Computed values

With optB86b-vdW, we obtain for CuFeSe2 (P-42m) (remark: in its own antiferromagnetic order) a magnetic moment of 0.00 μB per atom.